## ordered TiBr0.5Cl1.5 [Pmn2_1]
r2SCAN+U+rVV10 results
Curie-Weiss temperature θ_CW: -152 K

## C12H10N2O5Pb [Cc]
r2SCAN+rVV10 results
elastic modulus c44: 4.7 GPa
elastic modulus c55: 13.8 GPa
elastic modulus c66: 13.9 GPa
elastic modulus c15: -0.5 GPa
elastic modulus c25: -2.2 GPa
elastic modulus c35: 4.7 GPa

## BaAg2CuF6 [P21/c]
r2SCAN results
b-axis electron effective mass: 6.7 m_e
electron effective mass along a: 7.5 m_e

## Mg5Pd3 [P-62m]
r2SCAN results
elastic modulus c11: 127 GPa
elastic modulus c12: 78.7 GPa
elastic modulus c13: 36.1 GPa
elastic modulus c33: 194 GPa
elastic modulus c44: 23.2 GPa

## Ca3Zn8Ga [R3m]
r2SCAN results
free-carrier plasma energy without interband screening: 4.52 eV
minimum unscreened ħω_p over polarizations: 4.37 eV
ħω of the lowest plasmon: 11.91 eV
plasmonic figure of merit −ε′/ε″ at 633 nm: 1.1
absorptance averaged over the solar spectrum in the opaque limit: 22 %
T_vis of a 10 nm film: 19 %

## PdInTe4 [C2/m]
r2SCAN+rVV10 results
intensity reflection coefficient at 450 nm: 59 %
intensity reflection coefficient at 550 nm: 64 %
intensity reflection coefficient at 633 nm: 67 %
intensity reflection coefficient at 650 nm: 68 %

## CaYS2 [P6_3/mmc]
r2SCAN results
reflectance dip wavelength: 480 nm
reflectivity at the dip: 6 %

## BaYCo2O5 [P1]
r2SCAN+U results
plasma energy ħω_p: 1.91 eV
√⟨v_F²⟩: 5.22 ×10⁵ m/s
product of resistivity and mean free path: 75.4 ×10⁻¹⁶ Ω m²
minimum plasma frequency: 0.10 eV
plasma frequency along the direction where it is highest: 2.58 eV
ρ × λ (best axis): 38.2 ×10⁻¹⁶ Ω m²

## Tl2GaCrO6 [C2/m]
r2SCAN results
average QTAIM atomic volume of Tl: 15.3 Å³
average QTAIM atomic volume of Ga: 6.9 Å³
average QTAIM atomic volume of Cr: 7.5 Å³
average QTAIM atomic volume of O: 11.1 Å³

## Sr6Zn5Ga [Cmmm]
r2SCAN results
compression modulus: 29 GPa

## Ca2YPt [P4mm]
r2SCAN results
interband ε_2 at 0.5 eV: 51
interband ε_2 at 0.75 eV: 38
interband ε_2 at 1 eV: 28
interband ε_2 at 1.25 eV: 24
interband ε_2 at 1.5 eV: 15
interband ε_2 at 2 eV: 8.4

## SrMgAu [P-62m]
r2SCAN results
real permittivity ε′ at 633 nm: -11
ε″(633 nm): 14

## La4Bi2TeSe [P2/m]
r2SCAN+rVV10 results
remark: metallic, and in good metals electrons carry most of the heat
B/G: 1.84
longitudinal sound velocity v_L: 3.74 km s⁻¹
transverse elastic wave velocity v_t: 2.10 km s⁻¹
average sound speed v_avg: 2.34 km s⁻¹
Debye characteristic temperature: 216 K
theoretical minimum κ_L: 0.42 W m⁻¹ K⁻¹

## Sc2Rh5Sn [Pbam]
r2SCAN results
CIELAB lightness: 79
a* (CIELAB colour): -2
CIELAB b* (+ yellow, − blue): -1
CIE 1976 a,b chroma: 2

## HfCrRuGa [F-43m]
r2SCAN results
compression modulus: 171 GPa

## K2CoO2 [P2_1/c]
r2SCAN results
mean Co spin magnetic moment including the spin polarization it induces: 2.87 μ_B